Simulation summary

gaseous GeH4, name: germane by binary-encounter-Bethe (BEB) theory on G0W0 levels//ωB97X-D3(BJ) (remark: not checked against measurements) → electron energy at the peak of the ionization cross section 58 eV
gaseous S(OH)(OtBu), name: (tert-butoxo)(hydroxo)sulfur by binary-encounter-Bethe (BEB) theory on Hartree-Fock orbitals with an ωB97M-V threshold (remark: not checked against measurements) → electron energy at the peak of the ionization cross section 80 eV
gaseous GeCl2(NCMe), name: (acetonitrile)dichlorogermanium by binary-encounter-Bethe (BEB) theory on G0W0 levels//ωB97X-D3(BJ) (remark: not checked against measurements) → electron energy at the peak of the ionization cross section 66 eV
gaseous Si(OMe)3(acac), name: (acetylacetonato)trimethoxysilane by binary-encounter-Bethe (BEB) theory on Hartree-Fock orbitals with an ωB97M-V threshold (remark: not checked against measurements) → electron energy at the peak of the ionization cross section 85 eV
gaseous AlCl(NEtMe), name: chloro(ethylmethylamido)aluminium by binary-encounter-Bethe (BEB) theory on G0W0 levels//ωB97X-D3(BJ) (remark: not checked against measurements) → electron energy at the peak of the ionization cross section 68 eV
gaseous Sn(NMe2), name: (dimethylamido)tin by binary-encounter-Bethe (BEB) theory on G0W0 levels//ωB97X-D3(BJ) (remark: not checked against measurements) → electron energy at the peak of the ionization cross section 62 eV
gaseous BFI2, name: fluorodiiodoborane by binary-encounter-Bethe (BEB) theory on G0W0 levels//ωB97X-D3(BJ) (remark: not checked against measurements) → electron energy at the peak of the ionization cross section 61 eV
gaseous GaMe(AsH3), name: (arsine)(methyl)gallium by binary-encounter-Bethe (BEB) theory on G0W0 levels//ωB97X-D3(BJ) (remark: not checked against measurements) → electron energy at the peak of the ionization cross section 62 eV
gaseous TeMe(NEt2), name: (diethylamido)(methyl)tellurium by binary-encounter-Bethe (BEB) theory on G0W0 levels//ωB97X-D3(BJ) (remark: not checked against measurements) → electron energy at the peak of the ionization cross section 66 eV
gaseous NH, name: imidogen by binary-encounter-Bethe (BEB) theory on G0W0 levels//ωB97X-D3(BJ) (remark: not checked against measurements) → electron energy at the peak of the ionization cross section 86 eV
gaseous SiH3(OMe), name: methoxysilane by binary-encounter-Bethe (BEB) theory on G0W0 levels//ωB97X-D3(BJ) (remark: not checked against measurements) → electron energy at the peak of the ionization cross section 74 eV
gaseous InMeI, name: iodo(methyl)indium by binary-encounter-Bethe (BEB) theory on G0W0 levels//ωB97X-D3(BJ) (remark: not checked against measurements) → electron energy at the peak of the ionization cross section 60 eV
gaseous SeH(NCO), name: hydrido(isocyanato)selenium by binary-encounter-Bethe (BEB) theory on G0W0 levels//ωB97X-D3(BJ) (remark: not checked against measurements) → electron energy at the peak of the ionization cross section 77 eV
gaseous SeMe(NHtBu), name: (tert-butylamido)(methyl)selenium by binary-encounter-Bethe (BEB) theory on G0W0 levels//ωB97X-D3(BJ) (remark: not checked against measurements) → electron energy at the peak of the ionization cross section 69 eV
gaseous Si(OMe)2(OEt), name: ethoxodimethoxosilicon by binary-encounter-Bethe (BEB) theory on G0W0 levels//ωB97X-D3(BJ) (remark: not checked against measurements) → electron energy at the peak of the ionization cross section 80 eV
gaseous AlMe(NCO), name: (isocyanato)(methyl)aluminium by binary-encounter-Bethe (BEB) theory on G0W0 levels//ωB97X-D3(BJ) (remark: not checked against measurements) → electron energy at the peak of the ionization cross section 74 eV